| formula | space group | system | theory | remark | γ_surf [J/m^2] | observed |
|---|---|---|---|---|---|---|
| Li4Mg2AuGa (11-20) surface | R3m, No. 160 | 4.6 Å thick | SevenNet-l3i5 (machine-learned potential) | - | 0.47 | - |
| WMo (001) surface | Imma, No. 74 | 4.5 Å thick | PET-OMat-S (machine-learned potential) | - | 2.83 | - |
| L12 Ni3Fe | Pm-3m | (111) surface, 6.1 Å film | PET-OMat-S (machine-learned potential) | - | 2.11 | - |
| B3 magnesium telluride (110) surface | - | 16.1 Å thick | DFT-LDA | doubtful: it includes the strain energy of another functional's geometry | 0.42 | - |
| InSc2N3 (010) surface | Immm, No. 71 | 6.8 Å thick | DFT-LDA | - | 1.27 | - |
| rutile magnesium fluoride (001) surface | P4_2/mnm, No. 136 | 13.7 Å thick | GGA-PBE | doubtful: it includes the strain energy of another functional's geometry | 0.93 | - |
| TaMoCN (11-20) surface | P3m1, No. 156 | 7.3 Å thick | r²SCAN+SOC | doubtful: it includes the strain energy of another functional's geometry | 2.76 | - |
| epsilon-cobalt monosilicide (001) surface | - | 8.8 Å thick | PET-OMat-S (machine-learned potential) | - | 1.89 | - |
| YScAlN3 (11-20) surface | P3m1, No. 156 | 9.5 Å thick | GGA-PBE | doubtful: it includes the strain energy of another functional's geometry | 1.99 | - |
| TiGe | P63/mmc | (0001) surface, 12.7 Å film | GGA-PBE | - | 1.22 | - |
| CaZrCo4Si4 (010) surface | C2/m, No. 12 | 5.7 Å thick | PW91 | doubtful: it includes the strain energy of another functional's geometry | 2.21 | - |
| Hf4Al2CN (11-20) surface | P-3m1, No. 164 | 4.8 Å thick | PET-OMat-S (machine-learned potential) | - | 2.05 | - |
| SrAg2Sn2 (100) surface | I4/mmm, No. 139 | 9.2 Å thick | GGA-PBE | - | 0.65 | - |
| CoNi (001) surface | Fd-3m, No. 227 | 5.2 Å thick | CHGNet 0.3.0 (machine-learned potential) | - | 1.86 | - |
| TiZr | Pmmn | (100) surface, 10.7 Å film | GGA-PBEsol | - | 1.80 | - |
| WMoGe4 | Cmme | (110) surface, 8.1 Å film | MACE-MPA-0 (machine-learned potential) | - | 1.58 | - |
| Co2GeSi | P21 | (001) surface, 13.7 Å film | GGA-PBE | - | 1.82 | - |
| antifluorite potassium sulfide (111) surface | - | 4.2 Å thick | TPSS | doubtful: it includes the strain energy of another functional's geometry | 0.15 | - |
| niobium carbide (NbC) | P6_3/mmc, No. 194 | (11-20) surface, 4.7 Å thick | r²SCAN | doubtful: it includes the strain energy of another functional's geometry | 3.22 | NbC (Fm-3m): mean surface energy = 2.35 J/m² |
| ScInAl2N4 (110) surface | Imma, No. 74 | 10.8 Å thick | GGA-PBEsol | - | 1.09 | - |
| γ-lithium aluminate (001) surface | - | 4.7 Å thick | RPBE | doubtful: it includes the strain energy of another functional's geometry | 1.65 | - |
| zinc blende indium antimonide (110) surface | - | 7.0 Å thick | MACE-MPA-0+D3(BJ) (machine-learned potential) | - | 0.58 | - |
| CdHgSTe (11-20) surface | P3m1, No. 156 | 8.7 Å thick | DFT-LDA | doubtful: it includes the strain energy of another functional's geometry | 0.30 | - |
| MoReS2Te2 (110) surface | Imm2, No. 44 | 5.1 Å thick | GGA-PBE | - | 0.45 | - |
| LiGaSSe (100) surface | Pmn2_1, No. 31 | 9.7 Å thick | GGA-PBEsol | - | 0.32 | - |
| WIrO4 | Cmmm | (100) surface, 13.2 Å film | GGA-PBE | - | 1.58 | - |
| Fe3Co2Pt | P4/mmm | (110) surface, 3.9 Å film | r²SCAN | doubtful: it includes the strain energy of another functional's geometry | 2.36 | - |
| B3 aluminum arsenide (110) surface | - | 6.0 Å thick | GGA-PBEsol | - | 0.86 | - |
| RhCo (10-11) surface | R-3m, No. 166 | 4.5 Å thick | GGA-PBE | doubtful: it includes the strain energy of another functional's geometry | 2.34 | - |
| CaMg2 (10-10) surface | P6_3/mmc, No. 194 | 5.4 Å thick | SevenNet-0 (machine-learned potential) | - | 0.42 | - |
| Ge3C (10-10) surface | P6_3mc, No. 186 | 6.2 Å thick | MACE-MPA-0 (machine-learned potential) | - | 0.63 | - |
| IrCu (11-20) surface | P-6m2, No. 187 | 6.6 Å thick | GGA-PBE | doubtful: it includes the strain energy of another functional's geometry | 2.12 | - |